We ran r2SCAN+U on UGdBa2O6 (No. 12) and found that its μ_0M_s is 0.56 T.
When HgAuCs2Cl (No. 129) is calculated with r2SCAN+rVV10, the 5p-projected electron count per Cs site in the occupied bands is 6.0, the DOS-weighted average of E − E_VBM over occupied Cs 5p states is -9.69 eV, the 5d-projected electron count per Au site in the occupied bands is 9.9, the DOS-weighted average of E − E_VBM over occupied Au 5d states is -3.40 eV, the 5d-projected electron count per Hg site in the occupied bands is 10 and the DOS-weighted average of E − E_VBM over occupied Hg 5d states is -7.03 eV.
We ran r2SCAN+rVV10 on YLaTeS (No. 160) and found that its real part ε1 of the complex permittivity for 633 nm light is -4.5 and its imaginary part of the dielectric function at 633 nm is 6.7.
We ran r2SCAN meta-GGA on ScAlB4 (Cmmm) and found that its Im ε_inter at ħω = 0.5 eV is 66, its Im ε_inter at ħω = 0.75 eV is 33, its Im ε_inter at ħω = 1 eV is 20, its Im ε_inter at ħω = 1.25 eV is 15, its Im ε_inter at ħω = 1.5 eV is 15 and its Im ε_inter at ħω = 2 eV is 12.
When Li3CoCr3O8 (R-3m) is calculated with HSE06 hybrid DFT, the calculated band-gap energy is 2.30 eV.
When Sc2PoS2 (No. 71) is calculated with r2SCAN with spin–orbit coupling, the SOC-induced valence-band spin splitting is 0.00 meV, the coefficient α of the SOC-induced valence-band spin splitting is 0.00 eV Å, the SOC-induced conduction-band spin splitting is 0.00 meV and the CB spin-splitting coefficient α is 0.00 eV Å.
We ran r2SCAN+rVV10 on C6H8BaO10S2 (No. 2) and found that its energy separation ΔE to the next valence band is 0.11 eV.
We ran r2SCAN meta-GGA on Sn2FeCa2 (No. 12) and found that its net spin moment is 0.00 μB/atom.
We ran r2SCAN meta-GGA on SnHf2 (No. 62) and found that its ⟨V_Bader⟩(Hf) is 18.7 Å3 and its ⟨V_Bader⟩(Sn) is 27.1 Å3.
When FeY3Sr (No. 221) is calculated with r2SCAN meta-GGA, the reflectance at 450 nm is 54 %, the reflectance at 550 nm is 49 %, the reflectance at 633 nm is 52 % and the reflectance at 650 nm is 53 %.
When CaPb(CO3)2 (R-3) is calculated with r2SCAN meta-GGA, the ⟨V_Bader⟩(Ca) is 11.9 Å3, the ⟨V_Bader⟩(Pb) is 22.1 Å3, the ⟨V_Bader⟩(C) is 3.4 Å3 and the ⟨V_Bader⟩(O) is 15.6 Å3.
We ran r2SCAN meta-GGA on FrZn2F6 (P-31m) and found that its ⟨V_Bader⟩(Fr) is 41.8 Å3, its ⟨V_Bader⟩(Zn) is 8.1 Å3 and its ⟨V_Bader⟩(F) is 15.7 Å3.
When RhNi4Ti (No. 191) is calculated with r2SCAN meta-GGA, the plasma energy is 3.56 eV, the root-mean-square Fermi velocity is 2.48 ×10⁵ m/s, the resistivity–mean free path product (ρλ) is 11.8 ×10⁻¹⁶ Ω m², the smallest principal plasma frequency is 2.93 eV, the largest intraband plasma frequency is 3.84 eV and the product of bulk resistivity and mean free path (ρ0λ) along the optimal axis is 10.2 ×10⁻¹⁶ Ω m².
When La2Rh4Sb3 (Cmce) is calculated with r2SCAN meta-GGA, the minimum Rh–Sb interatomic distance is 2.67 Å and the minimum La–Rh interatomic distance is 2.92 Å.
When CrFeMgO4 (No. 74) is calculated with r2SCAN+U, the formation energy from the elements is -2.35 eV/atom.
We ran r2SCAN meta-GGA on bismuth oxide (No. 137) and found that its minimum Bi–O interatomic distance is 2.10 Å.
We ran r2SCAN meta-GGA on ZnCo2Nb (No. 123) and found that its absorption cross section per unit volume of a small sphere in water from 400 to 700 nm is 11 μm²/μm³ and its absorption cross section per unit volume of a small sphere in water from 700 to 1350 nm is 4.4 μm²/μm³.
We ran r2SCAN+rVV10 on Sc5CuTe8 (No. 216) and found that its modulus of rigidity is 15.6 GPa, its elastic modulus is 42.7 GPa, its ν is 0.37, its D_calc is 5.13 g/cm^3, its bulk modulus is 53.8 GPa and its A^U is 0.53.
When Pt12Mn3Hf (No. 123) is calculated with r2SCAN meta-GGA, the (ρλ)_max (worst transport axis) is 15.2 ×10⁻¹⁶ Ω m² and the spin polarization P of the electric current is 10 %.
We ran r2SCAN+rVV10 on C10H5N3O2 (No. 33) and found that its mean Bader charge on carbon atoms is 0.24 e, its mean Bader charge on hydrogen atoms is 0.13 e, its mean Bader charge on oxygen atoms is -0.48 e and its mean Bader charge on nitrogen atoms is -0.70 e.
When Ca2GeSi2 (No. 12) is calculated with r2SCAN meta-GGA, the 4s-projected electron count per Ge site in the occupied bands is 1.5, the occupied Ge 4s band centre relative to EF is -9.10 eV, the 4p-projected electron count per Ge site in the occupied bands is 3.3, the occupied Ge 4p band centre relative to EF is -3.42 eV, the 3p-projected electron count per Si site in the occupied bands is 3.4 and the occupied Si 3p band centre relative to EF is -2.93 eV.
When Bi2RhCa (No. 129) is calculated with r2SCAN+rVV10, the reflectance at 450 nm is 46 %, the reflectance at 550 nm is 65 %, the reflectance at 633 nm is 65 % and the reflectance at 650 nm is 64 %.
We ran r2SCAN meta-GGA on TaAgTeO6 (No. 163) and found that its electron DOS mass mde is 1.1 mₑ, its Nc at 300 K is 2.8e+19 cm^-3, its energy offset of the second conduction band from the first is 0.00 eV, its effective hole mass is 2.1 mₑ, its effective hole mass for density of states calculations is 4.5 mₑ and its Nv at 300 K is 2.4e+20 cm^-3.
We ran r2SCAN meta-GGA on AlPd4Mg3 (No. 139) and found that its formation energy from the elements is -0.78 eV/atom.